- Tl2MgSnTe4 (C2/c): r2SCAN+rVV10 density 6.01 g/cm³, energy above competing phases 74 meV/atom, cohesive energy 2.91 eV/atom
- LiH (110) surface (F$\bar{4}$3m): r2SCAN+rVV10 ionization energy 5.60 eV
- CuInAlTe$_{4}$ (C222$_{1}$): r2SCAN+rVV10 formation energy -0.36 eV/atom
- BC$_{2}$N (R3m): HSE computed least direct gap 7.24 eV
- TaSbAs (C2/m): r²SCAN shear modulus 82 GPa, Young's modulus 199 GPa
- K$_{5}$Ti$_{6}$Te$_{12}$ (Cm): r2SCAN+rVV10 volume 30.4 Å³/atom
- CaBiFeO$_{4}$ (Pc): r2SCAN+U formation energy -2.01 eV/atom
- MgZrSe$_{3}$ (Fddd): r2SCAN+rVV10 formation energy -1.49 eV/atom
- Cu$_{3}$WO$_{5}$ (Amm2): r2SCAN+U computed least direct gap 0.54 eV
- GaSn$_{2}$O$_{3}$(BO$_{3}$) (P$\bar{1}$): r2SCAN+rVV10 net magnetic moment 0.00 μB/atom
- Al$_{2}$SiSe (I$\bar{4}$2d): diffusion Monte Carlo on cohesion (with LDA's fixed nodes, against r2SCAN) correction by diffusion Monte Carlo to the cohesive energy -0.01 eV per atom
- Ba$_{7}$Ir$_{2}$O$_{12}$(O$_{2}$) (C2): r²SCAN net magnetic moment 0.00 μB/atom